Simulation summary

| Formula | System | Method | Remark | Energy shift of the bands in cation layer 1 upon defect formation (E_F set to zero) [eV] | Energy shift of the bands in cation layer 2 upon defect formation (E_F set to zero) [eV] | Energy shift of the bands in cation layer 3 upon defect formation (E_F set to zero) [eV] | Energy shift of the bands in cation layer 4 upon defect formation (E_F set to zero) [eV] | Energy shift of the bands in cation layer 5 upon defect formation (E_F set to zero) [eV] | Energy shift of the bands in cation layer 6 upon defect formation (E_F set to zero) [eV] |
|---|---|---|---|---|---|---|---|---|---|
| short-circuited W(110)/wurtzite AlN(0001)/W(110) capacitor | 8 cation planes thick, bcc W strained to fit the film, abrupt single-domain model, polarized from bottom to top, with one N vacancy in the layer of cation plane 4 from the bottom, one per 42 Å², neutral cell, planes counted from the interface that the polarization points away from | r2SCAN+rVV10 | not checked against measurements | -0.15 | -0.78 | -1.39 | -1.89 | -1.34 | -0.91 |